optB88-vdW//r²SCAN+rVV10 run on amorphous SiO2 with 4.1 OH per nm², MoOCl4 adsorbed on a full inhibitor layer of (dimethylamino)trimethylsilane (bound by SiMe3(NMe2) + H* → SiC3H9* + C2H7N; 2.8 per nm²), less one molecule per cell,, 1.45 nm² cell (remark: not checked against measurements; one patch of a glass that a learned potential made; the slab has a lower form) finished: E_ads of the molecule (negative = bound) = -0.81 eV